DFT results

Q: What does DFT-r2SCAN give for a Sn atom occupying a Ge lattice site (Sn(Ge)) in La6SiGe2Se3 [P-1] (1/6 substitution)?
A: The lattice constant a is 4.409 Å, the unit-cell parameter b is 8.833 Å, the c is 9.870 Å, the average of the 6 shortest interatomic distances from the doping site is 3.166 Å and the atomic volume change ΔΩ/Ω_0 is 0.844 %.

Q: What does DFT-HSE06 give for a Re atom occupying a Sn lattice site in 2H-SnS2 (site fraction 1/9)?
A: The calculated width of the largest electronic gap close to E_F is 1.336 eV, the calculated E_gap (HOMO-LUMO) is 1.336 eV, the cell spin magnetic moment is 3 Bohr magnetons and the largest local magnetic moment (spin contribution) is 2.420 Bohr magnetons.
In the lab, undoped SnS2 (P-3m1) shows a band gap of 2.2 eV (298 K, direct).

Task: estimate the HISS result for a Br atom occupying an O lattice site (Br(O)) (1-fold site) in copper selenate (CuSeO4) [Pnma] (1/32 substitution).
Answer: cell spin magnetic moment 7 Bohr magnetons and largest local magnetic moment (spin contribution) 0.815 Bohr magnetons

Q: What does rVV10 give for a sheet of MoVS4 [Cm] (1 layer)?
A: The density of states N(E) averaged over approximately E_F ± 0.2 eV is 0.572 states/eV per atom.